DFT results

1. cubic Y2O3 (Ia-3), Al on Y's site, in its lowest form at each charge: DD-r²SCAN (remark: the supercell may bias an open shell's anisotropy; unreliable, as a carrier is only weakly bound; not checked against measurements) slope of the formation energy with tensile biaxial strain in the (001) plane (charge -1, Fermi level at the valence band top, minimum over orientations) 79 meV/%, slope of the formation energy with tensile biaxial strain in the (001) plane (charge -1, Fermi level at the valence band top, maximum over orientations) 110 meV/%, slope of the formation energy with tensile strain under uniaxial stress along [110] (charge -1, Fermi level at the valence band top, minimum over orientations) 1 meV/%, slope of the formation energy with tensile strain under uniaxial stress along [110] (charge -1, Fermi level at the valence band top, maximum over orientations) 63 meV/%
2. HfZrO4 (Pc), Al on Hf's site next to N on O's site, an ordered alloy, in its lowest form at each charge: HSE06 (remark: the supercell may bias an open shell's anisotropy; not checked against measurements) slope of the formation energy with tensile biaxial strain in the (001) plane (charge +3, Fermi level at the valence band top) -85 meV/%, slope of the formation energy with tensile strain under uniaxial stress along [100] (charge +3, Fermi level at the valence band top) -66 meV/%
3. α-quartz SiO2 (P3221), Cd on Si's site, in its lowest form at each charge: HSE06 (remark: the supercell may bias an open shell's anisotropy; not checked against measurements) slope of the formation energy with tensile biaxial strain in the (001) plane (charge -1, Fermi level at the valence band top) -121 meV/%, slope of the formation energy with tensile strain under uniaxial stress along [100] (charge -1, Fermi level at the valence band top, minimum over orientations) -86 meV/%, slope of the formation energy with tensile strain under uniaxial stress along [100] (charge -1, Fermi level at the valence band top, maximum over orientations) -3 meV/%
4. monoclinic HfO2 (P21/c), Co atom occupying a Hf lattice site (Co(Hf)), in its lowest form at each charge: HSE06 (remark: the supercell may bias an open shell's anisotropy; not checked against measurements) slope of the formation energy with tensile biaxial strain in the (001) plane (charge -2, Fermi level at the valence band top) -76 meV/%, slope of the formation energy with tensile strain under uniaxial stress along [100] (charge -2, Fermi level at the valence band top) -88 meV/%
5. beta-Si3N4 (P63/m), O atom occupying a N lattice site paired with a Si-on-N antisite defect (O(N)–Si(N)), in its lowest form at each charge: r²SCAN (remark: the supercell may bias an open shell's anisotropy; not checked against measurements) slope of the formation energy with tensile biaxial strain in the (001) plane (charge -1, Fermi level at the valence band top) -175 meV/%, slope of the formation energy with tensile strain under uniaxial stress along [100] (charge -1, Fermi level at the valence band top, minimum over orientations) -117 meV/%, slope of the formation energy with tensile strain under uniaxial stress along [100] (charge -1, Fermi level at the valence band top, maximum over orientations) 33 meV/%
6. HfSiO4 (I41/amd), B atom occupying a Si lattice site (B(Si)), in its lowest form at each charge: HSEsol (remark: the supercell may bias an open shell's anisotropy; not checked against measurements) slope of the formation energy with tensile biaxial strain in the (001) plane (charge 0) 52 meV/%, slope of the formation energy with tensile strain under uniaxial stress along [100] (charge 0, minimum over orientations) -6 meV/%, slope of the formation energy with tensile strain under uniaxial stress along [100] (charge 0, maximum over orientations) 55 meV/%
7. rutile GeO2 (P42/mnm), Ag on Ge's site, in its lowest form at each charge: DD-r²SCAN (remark: the supercell may bias an open shell's anisotropy; not checked against measurements) slope of the formation energy with tensile biaxial strain in the (001) plane (charge 0) -180 meV/%, slope of the formation energy with tensile strain under uniaxial stress along [100] (charge 0) -47 meV/%
8. corundum (Al2O3), Zn atom occupying an Al lattice site (Zn(Al)), in its lowest form at each charge: HSE06 (remark: the supercell may bias an open shell's anisotropy; not checked against measurements) slope of the formation energy with tensile biaxial strain in the (001) plane (charge 0) -121 meV/%, slope of the formation energy with tensile strain under uniaxial stress along [100] (charge 0, minimum over orientations) -59 meV/%, slope of the formation energy with tensile strain under uniaxial stress along [100] (charge 0, maximum over orientations) -27 meV/%
9. MgO (Fm-3m), Co on Mg's site, in its lowest form at each charge: HSEsol (remark: the supercell may bias an open shell's anisotropy; not checked against measurements) slope of the formation energy with tensile biaxial strain in the (001) plane (charge -1, Fermi level at the valence band top) -44 meV/%, slope of the formation energy with tensile strain under uniaxial stress along [110] (charge -1, Fermi level at the valence band top) -21 meV/%
10. Si2N2O (Cmc21), B atom occupying a Si lattice site (B(Si)), in its lowest form at each charge: r²SCAN (remark: the supercell may bias an open shell's anisotropy; not checked against measurements) slope of the formation energy with tensile biaxial strain in the (001) plane (charge 0) 146 meV/%, slope of the formation energy with tensile strain under uniaxial stress along [100] (charge 0) 51 meV/%
11. β-Ga2O3, Os atom occupying a Ga lattice site (Os(Ga)), in its lowest form at each charge: r²SCAN (remark: the supercell may bias an open shell's anisotropy; not checked against measurements) slope of the formation energy with tensile biaxial strain in the (001) plane (charge +1, Fermi level at the valence band top) -66 meV/%, slope of the formation energy with tensile strain under uniaxial stress along [100] (charge +1, Fermi level at the valence band top) 9 meV/%
12. cubic In2O3, Ni atom occupying an In lattice site (Ni(In)), in its lowest form at each charge: HSE06 (remark: the supercell may bias an open shell's anisotropy; not checked against measurements) slope of the formation energy with tensile biaxial strain in the (001) plane (charge 0, minimum over orientations) 74 meV/%, slope of the formation energy with tensile biaxial strain in the (001) plane (charge 0, maximum over orientations) 123 meV/%, slope of the formation energy with tensile strain under uniaxial stress along [110] (charge 0, minimum over orientations) 3 meV/%, slope of the formation energy with tensile strain under uniaxial stress along [110] (charge 0, maximum over orientations) 78 meV/%
13. InGaZnO4 (P2/m), Li atom occupying a Zn lattice site paired with interstitial H (Li(Zn)–H(i)), with its cations ordered, in its lowest form at each charge: HSE06 (remark: the supercell may bias an open shell's anisotropy; not checked against measurements) slope of the formation energy with tensile biaxial strain in the (001) plane (charge +1, Fermi level at the valence band top) 58 meV/%, slope of the formation energy with tensile strain under uniaxial stress along [100] (charge +1, Fermi level at the valence band top) 13 meV/%
14. monoclinic ZrO2 (P21/c), Ta on Zr's site, in its lowest form at each charge: r²SCAN (remark: the supercell may bias an open shell's anisotropy; not checked against measurements) slope of the formation energy with tensile biaxial strain in the (001) plane (charge 0) 62 meV/%, slope of the formation energy with tensile strain under uniaxial stress along [100] (charge 0) 11 meV/%
15. rutile SnO2 (P42/mnm), Ag on Sn's site, in its lowest form at each charge: DD-r²SCAN (remark: the supercell may bias an open shell's anisotropy; not checked against measurements) slope of the formation energy with tensile biaxial strain in the (001) plane (charge -1, Fermi level at the valence band top) -56 meV/%, slope of the formation energy with tensile strain under uniaxial stress along [100] (charge -1, Fermi level at the valence band top) -11 meV/%
16. hexagonal La2O3 (P-3m1), Co on La's site, in its lowest form at each charge: DD-r²SCAN (remark: the supercell may bias an open shell's anisotropy; not checked against measurements) slope of the formation energy with tensile biaxial strain in the (001) plane (charge -2, Fermi level at the valence band top) -104 meV/%, slope of the formation energy with tensile strain under uniaxial stress along [100] (charge -2, Fermi level at the valence band top, minimum over orientations) -27 meV/%, slope of the formation energy with tensile strain under uniaxial stress along [100] (charge -2, Fermi level at the valence band top, maximum over orientations) -13 meV/%
17. bixbyite Sc2O3, O vacancy (V(O)), in its lowest form at each charge: DD-r²SCAN (remark: the supercell may bias an open shell's anisotropy; not checked against measurements) slope of the formation energy with tensile biaxial strain in the (001) plane (charge +1, Fermi level at the valence band top, minimum over orientations) -10 meV/%, slope of the formation energy with tensile biaxial strain in the (001) plane (charge +1, Fermi level at the valence band top, maximum over orientations) -6 meV/%, slope of the formation energy with tensile strain under uniaxial stress along [110] (charge +1, Fermi level at the valence band top, minimum over orientations) -21 meV/%, slope of the formation energy with tensile strain under uniaxial stress along [110] (charge +1, Fermi level at the valence band top, maximum over orientations) 13 meV/%
18. rhombohedral LaAlO3 (R-3c), La vacancy (V(La)), in its lowest form at each charge: HSEsol (remark: rough, as the host's stress is far from linear; the supercell may bias an open shell's anisotropy; not checked against measurements) slope of the formation energy with tensile biaxial strain in the (001) plane (charge -2, Fermi level at the valence band top) 69 meV/%, slope of the formation energy with tensile strain under uniaxial stress along [100] (charge -2, Fermi level at the valence band top, minimum over orientations) -84 meV/%, slope of the formation energy with tensile strain under uniaxial stress along [100] (charge -2, Fermi level at the valence band top, maximum over orientations) 61 meV/%